First-principles data

formula  space group  functional  mixing enthalpy with respect to Pm-3m RbMgF3 and Pm-3m NaMgF3 [meV per atom]
RbNaMg2F6  P4/mmm  SevenNet-0 (machine-learned potential)  2.674